Computed values

DFT-HSE06 run on Cs2PdSb2 (No. 63) finished: calculated smallest valence-to-conduction band separation at the same k-point = 1.48 eV
DFT-HSE06 run on Hg1201 (No. 123) finished: calculated smallest valence-to-conduction band separation at the same k-point = 2.86 eV, density ρ = 6.81 g cm⁻³
DFT-HSE06 run on Zn7In11Ge7P25 (No. 1) finished: calculated smallest valence-to-conduction band separation at the same k-point = 1.76 eV
DFT-HSE06 run on Sr4HfTi3O12 (No. 65) finished: calculated smallest valence-to-conduction band separation at the same k-point = 3.51 eV, density ρ = 5.80 g cm⁻³, energy relative to competing phases = 23 meV per atom